Simulation summary

non-crystalline ZrF4, reaction Zr* + 4 F* + 2 Si(CH3)3(OCH3)(g) → Zr vacancy + ZrF2(OCH3)2(g) + 2 SiF(CH3)3(g) at a top Zr atom (originally bonded to 6 F), A = 1.39 nm² per surface cell by HSE06-D3(BJ)//r2SCAN+rVV10 (remark: r2SCAN+rVV10 missed its lab check on which materials etch; one site of one small amorphous model) => energy change of the overall reaction per etched atom 2.45 eV